Computed values

crystal, space group, functional, remark, result
manganese germanium nitride (MnGeN2), #194, PET-OMat-S (machine-learned potential), -, VRH shear modulus G 103.3 GPa; Hill-averaged Young's modulus 251.6 GPa; C11 227.4 GPa; C12 71.43 GPa; C13 93.05 GPa; C33 432.4 GPa
Al4NP2As, #115, PBEsol, -, VRH shear modulus G 48.88 GPa; Hill-averaged Young's modulus 125.7 GPa; C11 179.3 GPa; C12 55.66 GPa; C13 75.31 GPa
CZTSe (Cu2ZnSnSe4), #121, PBEsol, -, VRH shear modulus G 24.98 GPa; Hill-averaged Young's modulus 66.55 GPa; C11 85.76 GPa; C12 55.82 GPa; C13 55.85 GPa; C33 87.14 GPa
Sc3InO6, #148, PET-MAD-S 1.6 (machine-learned potential), -, VRH shear modulus G 73.13 GPa; Hill-averaged Young's modulus 188.1 GPa; C11 297.1 GPa; C12 133.2 GPa; C13 77.11 GPa; C33 198.1 GPa
NiZrSi, #74, SevenNet-l3i5 (machine-learned potential), -, VRH shear modulus G 73.96 GPa; Hill-averaged Young's modulus 191.7 GPa; ν_H 0.296; longitudinal sound velocity v_l (polycrystalline) 6.082 km s⁻¹; S-wave velocity of the polycrystalline material 3.273 km s⁻¹; Debye temperature Θ_D from the average sound velocity 448.5 K
InSc2LuN4, #139, PET-OMAD-S (machine-learned potential), -, VRH shear modulus G 130.5 GPa; Hill-averaged Young's modulus 317.8 GPa; C11 351.1 GPa; C12 98.10 GPa; C13 112.9 GPa; C33 340.3 GPa
TiIn2CaO6, #146, PBEsol, -, VRH shear modulus G 59.31 GPa; Hill-averaged Young's modulus 158.0 GPa; C11 265.8 GPa; C12 142.9 GPa; C13 101.4 GPa
Sn2TiTaC4, #156, PET-OMat-S (machine-learned potential), -, VRH shear modulus G 48.93 GPa; Hill-averaged Young's modulus 131.4 GPa; C11 242.6 GPa; C12 104.5 GPa; C13 80.56 GPa; C33 241.7 GPa
SnZr2, #194, PET-OMat-S (machine-learned potential), -, VRH shear modulus G 49.68 GPa; Hill-averaged Young's modulus 128.0 GPa; C11 173.6 GPa; C12 84.71 GPa; C13 46.07 GPa; C33 207.4 GPa
ZrSi2C3, I-4m2, PET-OMAD-S (machine-learned potential), doubtful: the cell is unstable against strain in DFT, VRH shear modulus G 45.11 GPa; Hill-averaged Young's modulus 125.0 GPa; C11 364.4 GPa; C12 49.17 GPa; C13 128.8 GPa; C33 287.5 GPa
Sr3PbSe4, Pmmm, PET-OMat-S (machine-learned potential), -, VRH shear modulus G 25.52 GPa; Hill-averaged Young's modulus 62.85 GPa; ν_H 0.231; longitudinal sound velocity v_l (polycrystalline) 3.728 km s⁻¹; S-wave velocity of the polycrystalline material 2.204 km s⁻¹; Debye temperature Θ_D from the average sound velocity 231.3 K
GaLi2O2F, #164, PET-OMAD-S (machine-learned potential), -, VRH shear modulus G 65.99 GPa; Hill-averaged Young's modulus 164.3 GPa; C11 262.1 GPa; C12 77.90 GPa; C13 35.49 GPa; C33 175.1 GPa